We ran the study of doping limits (r²SCAN, against HSE06's band edges) on Ba3Sc2O6 (barium scandium oxide) (I4/mmm, no. 139) and found that its E_CBM − E_pin for n-type doping is -0.06 eV and its p-type Fermi level limit above Ev is 0.30 eV.
We ran the study of doping limits (r²SCAN, against HSE06's band edges) on K2NiF4-type ZrBa2O4 and found that its E_CBM − E_pin for n-type doping is -0.46 eV and its p-type Fermi level limit above Ev is 0.86 eV.
When arsenic monoselenide (P21/c, no. 14) is calculated with the study of doping limits (r²SCAN+rVV10, against HSE06's band edges), the E_CBM − E_pin for n-type doping is 0.41 eV.
When Er2TeS2 (Immm, no. 71) is calculated with the study of doping limits (r²SCAN+rVV10, against HSE06's band edges), the E_CBM − E_pin for n-type doping is -0.28 eV and the p-type Fermi level limit above Ev is 0.72 eV.
We ran the study of doping limits (r²SCAN, against HSE06's band edges) on Bi2(SO4)3 (C2/c) and found that its E_CBM − E_pin for n-type doping is 2.11 eV and its p-type Fermi level limit above Ev is 1.78 eV.
When wurtzite zinc(II) selenide (P63mc, no. 186) is calculated with the study of doping limits (r²SCAN+rVV10, against HSE06's band edges), the E_CBM − E_pin for n-type doping is 0.02 eV and the p-type Fermi level limit above Ev is -0.66 eV.
We ran the study of doping limits (r²SCAN+rVV10, against HSE06's band edges) on Ba2OTe (P4/nmm, no. 129) and found that its E_CBM − E_pin for n-type doping is -1.078 eV and its p-type Fermi level limit above Ev is 0.26 eV.
When Mg2TeSe (R3m, no. 160) is calculated with the study of doping limits (r²SCAN, against HSE06's band edges), the E_CBM − E_pin for n-type doping is -0.65 eV and the p-type Fermi level limit above Ev is 0.09 eV.
When ZnGaAlO4 (zinc gallium aluminum oxide) (Cmcm, no. 63) is calculated with the study of doping limits (r²SCAN, against HSE06's band edges), the E_CBM − E_pin for n-type doping is 0.23 eV.
We ran the study of doping limits (r²SCAN+rVV10, against HSE06's band edges) on HgZn3Te4 (mercury zinc telluride) (Pmn21, no. 31) and found that its E_CBM − E_pin for n-type doping is 0.47 eV and its p-type Fermi level limit above Ev is -0.58 eV.
We ran the study of doping limits (r²SCAN, against HSE06's band edges) on Sr2NdTaO6 (P21/c) and found that its E_CBM − E_pin for n-type doping is 0.88 eV and its p-type Fermi level limit above Ev is 1.75 eV.
When InAl3As4 (indium aluminum arsenide) (P-43m, no. 215) is calculated with the study of doping limits (r²SCAN, against HSE06's band edges), the E_CBM − E_pin for n-type doping is -0.09 eV and the p-type Fermi level limit above Ev is -0.26 eV.
When CdSbP (C2, no. 5) is calculated with the study of doping limits (r²SCAN+rVV10, against HSE06's band edges), the E_CBM − E_pin for n-type doping is -0.39 eV, the p-type Fermi level limit above Ev is 0.01 eV and the larger of the n-type and p-type doping limits is 0.01 eV.
We ran the study of doping limits (r²SCAN+rVV10, against HSE06's band edges) on Ga2Cu2TeSe3 (C2, no. 5) and found that its E_CBM − E_pin for n-type doping is 0.59 eV and its p-type Fermi level limit above Ev is -0.22 eV.
We ran the study of doping limits (r²SCAN+rVV10, against HSE06's band edges) on Zn2NCl (Pna21) and found that its E_CBM − E_pin for n-type doping is 0.04 eV, its p-type Fermi level limit above Ev is 1.60 eV and its larger of the n-type and p-type doping limits is 1.60 eV.
When Zn3TeS2 (Cc, no. 9) is calculated with the study of doping limits (r²SCAN, against HSE06's band edges), the E_CBM − E_pin for n-type doping is 0.18 eV and the p-type Fermi level limit above Ev is -0.32 eV.
When MgHg4Te5 (I-4m2) is calculated with the study of doping limits (r²SCAN, against HSE06's band edges), the E_CBM − E_pin for n-type doping is -0.58 eV and the p-type Fermi level limit above Ev is -0.11 eV.
We ran the study of doping limits (r²SCAN, against HSE06's band edges) on RbAgZrS3 (P21/m) and found that its E_CBM − E_pin for n-type doping is 0.58 eV.
We ran the study of doping limits (r²SCAN, against HSE06's band edges) on CaLu2S4 (calcium lutetium sulfide) (Pnma, no. 62) and found that its E_CBM − E_pin for n-type doping is -0.64 eV, its p-type Fermi level limit above Ev is 0.76 eV and its min(n-type doping limit below CBM, p-type doping limit above VBM) is -0.64 eV.
We ran the study of doping limits (r²SCAN, against HSE06's band edges) on hexagonal cadmium(II) sulfide and found that its E_CBM − E_pin for n-type doping is -0.90 eV, its p-type Fermi level limit above Ev is -0.06 eV and its min(n-type doping limit below CBM, p-type doping limit above VBM) is -0.90 eV.
When CdZn4O5 (cadmium zinc oxide) (I-4m2, no. 119) is calculated with the study of doping limits (r²SCAN, against HSE06's band edges), the E_CBM − E_pin for n-type doping is -1.69 eV and the p-type Fermi level limit above Ev is 0.12 eV.
We ran the study of doping limits (r²SCAN, against HSE06's band edges) on wurtzite-kesterite ZnAg2SiS4 and found that its E_CBM − E_pin for n-type doping is 1.173 eV and its p-type Fermi level limit above Ev is 0.30 eV.
When Li2PbGeS4 (I-42m) is calculated with the study of doping limits (r²SCAN+rVV10, against HSE06's band edges), the E_CBM − E_pin for n-type doping is 1.06 eV.
We ran the study of doping limits (r²SCAN+rVV10, against HSE06's band edges) on PbBi2S4 (lead bismuth sulfide) (R-3m, no. 166) and found that its E_CBM − E_pin for n-type doping is 0.13 eV and its p-type Fermi level limit above Ev is 0.55 eV.